{"compound": "body-centered cubic tantalum metal", "system": "diffusion of tantalum-site cobalt via tantalum vacancies, path: the lowest for long-range travel", "method": "GGA-PBEsol", "remark": "this method missed its lab check", "migration volume (positive if pressure raises the barrier) [Å³]": 2.6, "slope of the migration barrier with tensile biaxial strain in the (110) plane (minimum over orientations) [meV/%]": -50, "slope of the migration barrier with tensile biaxial strain in the (110) plane (maximum over orientations) [meV/%]": -14, "slope of the migration barrier with tensile strain under uniaxial stress along [100] [meV/%]": -9}
{"compound": "sinoite (disilicon dinitride oxide)", "system": "Au_i migration, path: the lowest for long-range travel along one line, charge -1", "method": "HSE", "remark": "a rival form or path lies close; not checked against measurements", "migration volume (positive if pressure raises the barrier) [Å³]": 2.1, "slope of the migration barrier with tensile biaxial strain in the (001) plane [meV/%]": -60, "slope of the migration barrier with tensile strain under uniaxial stress along [100] [meV/%]": -25}
{"compound": "A-type lanthanum(III) oxide", "system": "Au_i migration, path: the lowest for long-range travel within one plane, charge +1", "method": "r²SCAN", "remark": "a rival form or path lies close; not checked against measurements", "migration volume (positive if pressure raises the barrier) [Å³]": -5.8, "slope of the migration barrier with tensile biaxial strain in the (001) plane [meV/%]": 17, "slope of the migration barrier with tensile strain under uniaxial stress along [100] (minimum over orientations) [meV/%]": -11, "slope of the migration barrier with tensile strain under uniaxial stress along [100] (maximum over orientations) [meV/%]": 31}
{"compound": "cubic yttrium(III) oxide", "space_group": "#206", "system": "Ag_i migration, path: the lowest for long-range travel, charge +1", "method": "GGA-PBEsol", "remark": "a rival form or path lies close; not checked against measurements", "migration volume (positive if pressure raises the barrier) [Å³]": 1.2, "slope of the migration barrier with tensile biaxial strain in the (001) plane (minimum over orientations) [meV/%]": -47, "slope of the migration barrier with tensile biaxial strain in the (001) plane (maximum over orientations) [meV/%]": 24, "slope of the migration barrier with tensile strain under uniaxial stress along [110] (minimum over orientations) [meV/%]": -68, "slope of the migration barrier with tensile strain under uniaxial stress along [110] (maximum over orientations) [meV/%]": 54}
{"compound": "cubic scandium(III) oxide", "system": "diffusion of scandium-site indium via scandium vacancies, path: the lowest for long-range travel, charge -3", "method": "HSE", "remark": "a rival form or path lies close; not checked against measurements", "migration volume (positive if pressure raises the barrier) [Å³]": -0.2, "slope of the migration barrier with tensile biaxial strain in the (001) plane (minimum over orientations) [meV/%]": -67, "slope of the migration barrier with tensile biaxial strain in the (001) plane (maximum over orientations) [meV/%]": 84, "slope of the migration barrier with tensile strain under uniaxial stress along [110] (minimum over orientations) [meV/%]": -55, "slope of the migration barrier with tensile strain under uniaxial stress along [110] (maximum over orientations) [meV/%]": 101}
{"compound": "monoclinic zirconium oxide", "space_group": "#14", "system": "Hf_i migration, path: the lowest for long-range travel along one line, charge +2", "method": "r²SCAN", "remark": "a rival form or path lies close; energies and stresses disagree on it; not checked against measurements", "migration volume (positive if pressure raises the barrier) [Å³]": 5.7}
{"compound": "zincblende boron nitride", "system": "Sn_i migration, path: the lowest for long-range travel, charge +2", "method": "r²SCAN", "remark": "a rival form or path lies close; not checked against measurements", "migration volume (positive if pressure raises the barrier) [Å³]": 1.6, "slope of the migration barrier with tensile biaxial strain in the (001) plane (minimum over orientations) [meV/%]": -148, "slope of the migration barrier with tensile biaxial strain in the (001) plane (maximum over orientations) [meV/%]": -4, "slope of the migration barrier with tensile strain under uniaxial stress along [110] (minimum over orientations) [meV/%]": -406, "slope of the migration barrier with tensile strain under uniaxial stress along [110] (maximum over orientations) [meV/%]": 377}
{"compound": "theta-Al2O3", "space_group": "C2/m", "system": "S migration by the vacancy mechanism, path: the lowest for long-range travel along one line, on O's site, paired with a vacancy of O, charge +2", "method": "r²SCAN", "remark": "a rival form or path lies close; not checked against measurements", "migration volume (positive if pressure raises the barrier) [Å³]": -4.3, "slope of the migration barrier with tensile biaxial strain in the (001) plane [meV/%]": 202, "slope of the migration barrier with tensile strain under uniaxial stress along [100] [meV/%]": 230}
{"compound": "θ-tantalum mononitride", "space_group": "#187", "system": "diffusion of tantalum-site cobalt via tantalum vacancies, path: the lowest for long-range travel within one plane", "method": "RPBE", "remark": "a rival form or path lies close; not checked against measurements", "migration volume (positive if pressure raises the barrier) [Å³]": 3.8, "slope of the migration barrier with tensile biaxial strain in the (001) plane [meV/%]": -164, "slope of the migration barrier with tensile strain under uniaxial stress along [100] (minimum over orientations) [meV/%]": -107, "slope of the migration barrier with tensile strain under uniaxial stress along [100] (maximum over orientations) [meV/%]": 40}